Simulation summary

AlAs (space group F-43m) doped with 6.8×10²⁰ cm⁻³ S occupying 3.12% of the As sublattice, regularly spaced neutral dopants, constrained to the pristine r2SCAN cell, no SO coupling by TASK on r2SCAN geometries (remark: the same calculation in HSE06 missed its lab check) → calculated shift in band-gap energy when the undoped host is given as many electrons, balanced by a uniform positive background charge -0.054 eV, optical mass of the pristine host at the same free-electron density with compensating jellium 0.383 m_0, unscreened plasma frequency of the undoped host with the same number of electrons in a jellium background 1.57 eV
anatase TiO2 (I41/amd) with Cl at 3.12% of the O positions and a dopant density of 1.8 × 10²¹ /cm³, neutral dopant array, unrelaxed cell (undoped r2SCAN lattice), site symmetry m, SOC off by HSE06 on r2SCAN geometries (remark: this method missed its lab check) → calculated shift in band-gap energy when the undoped host is given as many electrons, balanced by a uniform positive background charge -0.060 eV, optical mass of the pristine host at the same free-electron density with compensating jellium 0.952 m_0, unscreened plasma frequency of the undoped host with the same number of electrons in a jellium background 1.63 eV
rutile GeO2 (P42/mnm) with H on 1.04% of the O sites (7.5×10²⁰ cm⁻³), periodic array of neutral dopants, at the undoped r2SCAN lattice, no spin-orbit coupling by TASK on r2SCAN geometries (remark: the same calculation in HSE06 missed its lab check) → calculated shift in band-gap energy when the undoped host is given as many electrons, balanced by a uniform positive background charge -0.006 eV, shift of the absorption edge to higher energy in the dopant-free host with the same number of extra electrons in jellium 0.987 eV, optical mass of the pristine host at the same free-electron density with compensating jellium 0.427 m_0, unscreened plasma frequency of the undoped host with the same number of electrons in a jellium background 1.55 eV
Tl-substituted Si3Ge (P-4m2, 12.5% of the Ge sublattice, dopant concentration 1.5×10²¹ cm⁻³), atomically ordered alloy, neutral dopants on a regular lattice, r2SCAN cell of the dopant-free crystal, SOC off by LAK on r2SCAN geometries (remark: the same calculation in HSE06 missed its lab check) → calculated Δ(E_C − E_V) of the pristine host with the same density p of jellium-compensated holes 0.030 eV, optical effective mass of the undoped host with the same number of holes in a jellium background 0.391 m_0, unscreened plasma energy of the undoped host at the same hole concentration with a jellium background 2.31 eV
heavily magnesium-doped germanium (Fd-3m, 3.12% of sites substituted, 1.4×10²¹ cm⁻³), periodically repeated neutral dopants, lattice constants fixed at the undoped r2SCAN values, no SOC, L-point conduction band edge by HSE06 on r2SCAN geometries (remark: this method missed its lab check; the band edge that is followed isn't the host's outermost in this method) → calculated Δ(E_C − E_V) of the pristine host with the same density p of jellium-compensated holes -0.034 eV
InAlP2 (P-4m2) with Te on 3.12% of the P sites (6.8×10²⁰ cm⁻³), ordered alloy, periodic array of neutral dopants, at the undoped r2SCAN lattice, no spin-orbit coupling by r2SCAN (remark: the same calculation in HSE06 missed its lab check) → calculated shift in band-gap energy when the undoped host is given as many electrons, balanced by a uniform positive background charge -0.010 eV
BP:Si (F-43m, [Si] = 2.7×10²¹ cm⁻³, 6.25% of the P sublattice), regularly spaced neutral dopants, constrained to the pristine r2SCAN cell, no SO coupling by r2SCAN (remark: the same calculation in HSE06 missed its lab check) → calculated Δ(E_C − E_V) of the pristine host with the same density p of jellium-compensated holes 0.039 eV, optical effective mass of the undoped host with the same number of holes in a jellium background 0.448 m_0, unscreened plasma energy of the undoped host at the same hole concentration with a jellium background 2.87 eV
GaAs (space group F-43m) doped with 3.4×10²⁰ cm⁻³ Ca occupying 1.56% of the Ga sublattice, regularly spaced neutral dopants, constrained to the pristine r2SCAN cell, no SO coupling by r2SCAN (remark: the same calculation in HSE06 missed its lab check) → calculated Δ(E_C − E_V) of the pristine host with the same density p of jellium-compensated holes 0.003 eV, optical band gap widening (undoped host, same hole concentration, jellium background) 0.287 eV, optical effective mass of the undoped host with the same number of holes in a jellium background 0.397 m_0, unscreened plasma energy of the undoped host at the same hole concentration with a jellium background 1.09 eV
ZnTe (space group F-43m) doped with 2.8×10²⁰ cm⁻³ I occupying 1.56% of the Te sublattice, periodic doping, neutral charge state, lattice vectors held at pristine r2SCAN+rVV10 values, SOC off by LAK on r2SCAN geometries (remark: the same calculation in HSE06 missed its lab check) → calculated shift in band-gap energy when the undoped host is given as many electrons, balanced by a uniform positive background charge -0.003 eV
MgZnO2 (Pmc21) with Nb on 3.12% of the Zn sites (6.6×10²⁰ cm⁻³), ordered alloy, periodic array of neutral dopants, at the undoped r2SCAN lattice, no spin-orbit coupling by TASK on r2SCAN geometries (remark: the same calculation in HSE06 missed its lab check) → calculated shift in band-gap energy when the undoped host is given as many electrons, balanced by a uniform positive background charge -0.048 eV, shift of the absorption edge to higher energy in the dopant-free host with the same number of extra electrons in jellium 0.652 eV, optical mass of the pristine host at the same free-electron density with compensating jellium 0.456 m_0, unscreened plasma frequency of the undoped host with the same number of electrons in a jellium background 1.41 eV
α-Ga2O3 (R-3c) with Sn on 6.25% of the Ga sites (2.6×10²¹ cm⁻³), periodic array of neutral dopants, at the undoped r2SCAN lattice, no spin-orbit coupling by r2SCAN (remark: the same calculation in HSE06 missed its lab check) → calculated shift in band-gap energy when the undoped host is given as many electrons, balanced by a uniform positive background charge -0.038 eV, optical mass of the pristine host at the same free-electron density with compensating jellium 0.536 m_0, unscreened plasma frequency of the undoped host with the same number of electrons in a jellium background 2.58 eV
hexagonal 2H-MoS2 (P63/mmc) with S sites 2.08% occupied by N (7.7×10²⁰ dopants/cm³), layered bulk, periodic dopants (q = 0), undoped r2SCAN+rVV10 cell, w/o SOC by r2SCAN on r2SCAN+rVV10 geometries (remark: the same calculation in HSE06 missed its lab check) → calculated Δ(E_C − E_V) of the pristine host with the same density p of jellium-compensated holes 0.009 eV, optical effective mass of the undoped host with the same number of holes in a jellium background 0.860 m_0, unscreened plasma energy of the undoped host at the same hole concentration with a jellium background 1.11 eV
AlAs (space group F-43m) doped with 3.4×10²⁰ cm⁻³ Se occupying 1.56% of the As sublattice, regularly spaced neutral dopants, constrained to the pristine r2SCAN cell, no SO coupling by r2SCAN (remark: the same calculation in HSE06 missed its lab check) → calculated shift in band-gap energy when the undoped host is given as many electrons, balanced by a uniform positive background charge -0.005 eV, optical mass of the pristine host at the same free-electron density with compensating jellium 0.376 m_0, unscreened plasma frequency of the undoped host with the same number of electrons in a jellium background 1.12 eV
InGaZnO4 (R3m) with [Sc_Zn] = 7.7×10²⁰ cm⁻³ (6.25% of all Zn sites), Ga and Zn ordered into separate layers, periodic impurities in the neutral charge state, lattice vectors from r2SCAN before doping, SOC off by r2SCAN (remark: the same calculation in HSE06 missed its lab check) → calculated shift in band-gap energy when the undoped host is given as many electrons, balanced by a uniform positive background charge -0.001 eV, shift of the absorption edge to higher energy in the dopant-free host with the same number of extra electrons in jellium 1.007 eV, optical mass of the pristine host at the same free-electron density with compensating jellium 0.390 m_0, unscreened plasma frequency of the undoped host with the same number of electrons in a jellium background 1.65 eV
ZnO:Bi (P63mc, [Bi] = 2.6×10²¹ cm⁻³, 6.25% of Zn sites), regularly spaced neutral dopants, constrained to the pristine r2SCAN cell, no SO coupling by LAK on r2SCAN geometries (remark: the same calculation in HSE06 missed its lab check) → calculated shift in band-gap energy when the undoped host is given as many electrons, balanced by a uniform positive background charge -0.026 eV, shift of the absorption edge to higher energy in the dopant-free host with the same number of extra electrons in jellium 1.948 eV, optical mass of the pristine host at the same free-electron density with compensating jellium 0.579 m_0, unscreened plasma frequency of the undoped host with the same number of electrons in a jellium background 2.51 eV
Cd-doped InAlP2 (P-4m2, 3.12% of In sites substituted, 3.4×10²⁰ cm⁻³), atomically ordered alloy, neutral dopants on a regular lattice, r2SCAN cell of the dopant-free crystal, SOC off by r2SCAN (remark: the same calculation in HSE06 missed its lab check) → calculated Δ(E_C − E_V) of the pristine host with the same density p of jellium-compensated holes 0.014 eV, optical effective mass of the undoped host with the same number of holes in a jellium background 0.590 m_0, unscreened plasma energy of the undoped host at the same hole concentration with a jellium background 0.892 eV
GaSb:S (F-43m, [S] = 1.1×10²¹ cm⁻³, 6.25% of the Sb sublattice), periodic doping, neutral charge state, lattice vectors held at pristine r2SCAN+rVV10 values, SOC off by LAK on r2SCAN geometries (remark: the same calculation in HSE06 missed its lab check) → calculated shift in band-gap energy when the undoped host is given as many electrons, balanced by a uniform positive background charge -0.008 eV